Computed values

orthorhombic Ta<sub>2</sub>Pd (No. 69)
functional: MS-PBEl
density of states within about 0.2 eV of the Fermi level: 0.744 states/eV per atom
mean Fermi velocity: 4.600 10⁵ m/s
energy relative to the P4/nmm structure: 17.28 meV/atom

HgMn3SeTe3 (P3m1)
functional: PBEsol+SOC
remark: not the ground state
density of states within about 0.2 eV of the Fermi level: 0.285 states/eV per atom
largest spin moment on one atom: 4.394 μB
largest orbital moment on one atom, in size: 0.025 μB

V5Si (Cmmm), at 4.5 GPa
functional: PBEsol
density of states within about 0.2 eV of the Fermi level: 0.947 states/eV per atom

monoclinic calcium diantimonide (No. 11)
functional: PBEsol
density of states within about 0.2 eV of the Fermi level: 0.288 states/eV per atom